{"formula": "(-111)-oriented monoclinic ZrO₂ after surface hydroxylation (4.5 × 10¹⁴ OH/cm² in bridging sites)", "case": "reacted HfCp2Cl2 (split into C10H10ClHf (on O) and Cl (on Zr)), coverage 0.75 per nm²", "xc": "r2SCAN on r2SCAN+rVV10 geometries", "remark": "other products may be lower", "shift of the vacuum level by the adsorbate (relative to the adsorbate-free surface) [eV]": -0.56}
{"formula": "Pca2_1 HfO₂ (101) slab in vacuum (8 cation layers)", "case": "polar axis c, at -1.5% biaxial strain, bare", "xc": "r2SCAN+rVV10", "remark": "not checked against measurements; it may have no barrier to the lower form; only metastable", "polar displacement in the film's middle as a share of the bulk's (along the bulk's direction) [%]": 62, "polar displacement of the cations relative to the anions in the film's middle (in-plane magnitude) [Å]": 0.198, "polar displacement of the cations relative to the anions in the film's middle (toward the positive face) [Å]": 0.069}
{"formula": "rutile TiO₂", "case": "technetium substitutional on titanium, charge -2, spin 3/2, about Cs symmetry, nucleus: Ti with 6 O at 2.00 to 2.03 Å, 3.58 Å from the atom with the most spin", "xc": "r2SCAN on HSE06 geometries", "remark": "not checked against measurements; this charge is never the stable one", "quadrupole coupling eQVzz/h of ⁴⁷Ti [MHz]": 17.4}
{"formula": "SrTiO₃–SrZrO₃ perovskite superlattice with (110) orientation", "case": "1 and 3 cation planes in turn, stress-free, space group P21, pseudocubic axes a ≤ b", "xc": "PBEsol on r2SCAN+rVV10 geometries", "remark": "this method missed its lab check", "optical permittivity along a": 4.93, "optical permittivity along b": 4.92, "optical permittivity along c": 4.75}
{"formula": "clean (110) surface of molybdenum", "case": "band of the antisymmetric W-F stretch of F bonded to Mo and W (2 modes per cell) at the reacting site after the step WF6 → WF5* + F*, 1.1 nm² cell", "xc": "r2SCAN+rVV10", "remark": "such values missed their lab check in r2SCAN+rVV10; the product may have lower forms", "harmonic wavenumber of the band's lowest mode [cm-1]": 502, "harmonic wavenumber of the band's highest mode [cm-1]": 523}
{"formula": "transition state of the gas-phase protolysis MoCp2Cl2 + CH3OH → Mo(CH3O)CpCl2 + CpH", "case": "singlet path", "xc": "ωB97X-D3(BJ)", "remark": "spin-contaminated", "H-C distance (forming bond) [Å]": 1.29, "H-C Mayer bond order (forming bond)": 0.58}
{"formula": "amorphous In-Ga-Zn oxide (In:Ga:Zn = 1:4:1)", "case": "O atom (neighbours Ga at 1.84 Å (which has 4 O), Ga at 1.86 Å (4 O), Ga at 2.05 Å (5 O), In at 2.50 Å (7 O)), defect-free, quenched sample 5, 1 eV broadening, energy scale calibrated to ZnO's measured peak", "xc": "LAK with a full core hole on r2SCAN geometries", "remark": "such values missed their lab check; a learned potential made the glass", "onset of the O K-edge absorption (where the cross-section reaches 0.25 Mb) [eV]": 533.13, "centroid of the O K-edge absorption (over 528 to 548 eV) [eV]": 538.84, "peak energy of the O K-edge absorption (1st of 2 peaks) [eV]": 535.1, "peak energy of the O K-edge absorption (2nd of 2 peaks) [eV]": 540.2}
{"formula": "reaction Cu(hfac)(vtms)* → Cu(CF3C(O)CC(CF3)O)(vtms)* + H* on Al/Cu-terminated η2-CuAl(001) (axes b < c < a)", "case": "hfac: hexafluoroacetylacetonate, vtms: vinyltrimethylsilane, SiC5H12", "xc": "harmonic transition-state theory on RPBE//rev-vdW-DF2", "remark": "the barrier may be too low, as DFT didn't follow the whole path; a much lower path may exist; it probably has a faster way to split", "log10 of the forward rate constant in s⁻¹ (200 °C)": -2.2, "log10 of the forward rate constant in s⁻¹ (300 °C)": 0.5, "log10 of the forward rate constant in s⁻¹ (400 °C)": 2.5, "log10 of the backward rate constant in s⁻¹ (300 °C, per site at unit coverages)": 5.9, "log10 of the reaction probability per collision from the gas (300 °C)": -7.7}
{"formula": "Al₃Ni₂", "sg": "P-3m1", "case": "freestanding 0.42 nm (10-10) film, 4 atomic layers, both faces Al-terminated", "xc": "RPBE on rescaled r2SCAN geometries", "density of states at the Fermi level [states/(eV atom)]": 0.317}
{"formula": "gaseous SnH2I2", "case": "name: dihydridodiiodotin", "xc": "binary-encounter-Bethe (BEB) theory on G0W0 levels//ωB97X-D3(BJ)", "remark": "not checked against measurements", "total electron-impact ionization cross section at 70 eV [Å²]": 15.6, "total electron-impact ionization cross section at 100 eV [Å²]": 14.1, "total electron-impact ionization cross section at 200 eV [Å²]": 10.1, "total electron-impact ionization cross section at 500 eV [Å²]": 5.45, "total electron-impact ionization cross section at 1000 eV [Å²]": 3.19}
{"formula": "W", "sg": "Im-3m", "case": "randomly distributed Sn_W substitutional defects, 3.0 per 100 lattice sites", "xc": "DFT (PBEsol)", "typical distance from Sn to the nearest Sn [Å]": 5.35, "typical distance from Sn to the nearest W [Å]": 2.78, "typical distance from W to the nearest W [Å]": 2.71}
{"formula": "wurtzite GaN", "sg": "P63mc", "case": "Re on Ga's site, charge +1, spin 1/2, about Cs symmetry, nucleus: Re with 4 N at 1.93 to 2.04 Å, part of the defect and with the most spin", "xc": "r2SCAN on HSE06 geometries", "remark": "transition-metal guests' couplings missed their lab check; the orbital term is left out, and may be large", "axial ¹⁸⁷Re hyperfine coupling b (A∥ = a + 2b) [MHz]": -177}
{"formula": "Ni3Si", "sg": "Pm-3m", "case": "L12 structure, in shear on (111) along [11-2], other stresses relaxed", "xc": "r2SCAN meta-GGA", "remark": "past the first instability in r2SCAN", "true shear stress (at 21% shear strain) [GPa]": 7.77}
{"formula": "α-quartz SiO₂", "case": "zirconium substitutional on silicon next to an aluminum substitutional on silicon, charge 0, spin 1/2, about C1 symmetry, nucleus: Si with 4 O at 1.60 to 1.62 Å, 3.46 Å from the atom with the most spin", "xc": "HSE06 hybrid DFT", "remark": "HSE06, which gave the structure, may spread the hole too far; the isotropic part lacks core polarization", "isotropic ²⁹Si hyperfine coupling a [MHz]": 11.7, "axial ²⁹Si hyperfine coupling b (A∥ = a + 2b) [MHz]": -0.76}
{"formula": "reaction Ru(EtCp)2* → Ru(EtCp)* + (EtCp)* on Ru(10-15) precovered with 5.9 NH per nm²", "case": "1.69 nm² cell", "xc": "rev-vdW-DF2", "remark": "this method missed its lab check on clean surfaces' barriers; the layer rearranges into a higher form than its reference, and a lower one may exist; an adsorbate's ring lies on the surface, and has nearly left its metal; an adsorbed state may be short-lived; the barrier may be too high, as the path starts above the reactants' lowest state; the search may have missed a lower arrangement of the layer", "activation barrier from the adsorbed reactant [eV]": 0.52}
{"formula": "tetragonal (P42/nmc) Hf0.5Zr0.5O2 with Mg on 3.12% of the cation sites and W on 3.12% of the cation sites", "case": "stress-free, one quasi-random Hf15Zr15MgWO64 cell", "xc": "HSE06 on r2SCAN+rVV10 geometries", "remark": "the same calculation in r2SCAN+rVV10 missed its lab check", "energy relative to the polar Pca21 phase [meV per formula unit]": 37.7}